{"formula": "rhombohedral Sr2N (distrontium nitride)", "sg": "R-3m", "case": "(11-20)-oriented surface, 9.5-Å-thick slab", "xc": "DFT (LDA)", "work function [eV]": 1.0}
{"formula": "ordered Ti0.5Zr0.5", "case": "(100) slab, ~8 Å thick ({11-20} of the parent hexagonal lattice), outermost Ti replaced by V", "xc": "RPBE", "work function [eV]": 3.3}
{"formula": "2H-metallic silver(0001) surface", "case": "9.5-Å-thick slab", "xc": "DFT (LDA)", "work function [eV]": 4.9, "expt.": "Ag (Fm-3m): work function 4.7 eV (mean of literature values)"}
{"formula": "GeSSe", "case": "neutral Se vacancy in a sheet, 36-atom cell", "xc": "DFT-PBE", "remark": "doubtful", "work function [eV]": 5.0}
{"formula": "krutaite (copper diselenide)", "case": "(001)-oriented surface, 9.1-Å-thick slab", "xc": "DFT (LDA)", "work function [eV]": 5.2}
{"formula": "S-phase MgCuAl2(001) surface", "case": "10.6-Å-thick slab", "xc": "DFT-PBEsol", "work function [eV]": 4.2}
{"formula": "GaSe (gallium monoselenide)", "case": "point defect As_{Se} in a sheet, on 1 of 18 sublattice sites", "xc": "DFT-PBEsol", "work function [eV]": 5.5}
{"formula": "Au5CuSn6", "sg": "P-3m1", "case": "(10-10) surface, 7.5 Å film", "xc": "PBE+D3(BJ)", "work function [eV]": 4.3}
{"formula": "TiMoN2", "sg": "P-3m1", "case": "(10-10) surface, 4.9 Å film", "xc": "DFT-PBE", "work function [eV]": 3.9}
{"formula": "Ag3In", "case": "(111) slab, thickness ~10 Å, Sn replacing the outermost In atoms", "xc": "DFT-PBE", "work function [eV]": 4.4}
{"formula": "tetragonal NbS2 (niobium(IV) sulfide)", "sg": "P4_2/mnm", "case": "(001)-oriented surface, 4.9-Å-thick slab", "xc": "vdW-DF-C09", "work function [eV]": 4.7}
{"formula": "tetragonal ordered W0.5Mo0.5Ge0.5Si1.5(110) surface", "sg": "P4mm", "case": "9.1-Å-thick slab", "xc": "DFT-PBE", "work function [eV]": 4.3}
{"formula": "rhombohedral PTaC2(11-20) surface", "sg": "R3m", "case": "9.1-Å-thick slab", "xc": "DFT-PBE", "work function [eV]": 3.7}
{"formula": "HfSnSe4", "sg": "P2/m", "case": "sheet, 3 layers", "xc": "PBE+D3(BJ)", "work function [eV]": 5.8}
{"formula": "tetragonal Fe2CoMn(110) surface", "sg": "P4/mmm", "case": "5.9-Å-thick slab", "xc": "DFT-PBE", "work function [eV]": 4.7}
{"formula": "inverse Heusler Mn2CoAl(110) surface", "case": "8.0-Å-thick slab", "xc": "SCAN", "remark": "doubtful", "work function [eV]": 4.6}